Calculated properties

When B35 iron germanide(10-10) surface (terminated by half a layer of FeGe, with Ge beneath) is calculated with r2SCAN meta-GGA, the magnetization integrated within the sphere around each topmost Fe atom is 2.58 μ_B. When Zn vacancy in Dy2ZnS4 [Pnma] (in the growth that favours it most) is calculated with r2SCAN with HSE06 band edges, the defect formation energy of the +4 charge state for EF at the valence band edge is 0.55 eV, the defect formation energy of the +3 charge state for EF at the valence band edge is 0.70 eV, the defect formation energy of the +2 charge state for EF at the valence band edge is 0.89 eV, the defect formation energy of the +1 charge state for EF at the valence band edge is 1.84 eV, the defect formation energy of the 0 charge state for EF at the valence band edge is 2.41 eV and the defect formation energy of the -1 charge state for EF at the valence band edge is 2.98 eV.